Calculated properties

Within DFT (PBEsol), an atomically thin sheet of PbGeAs2 (remark: doubtful) is found to have a work function of 4.0 eV.
Ag4In (space group No. 187) was studied in r²SCAN+rVV10, where its energy of formation equals 0.0 eV per atom.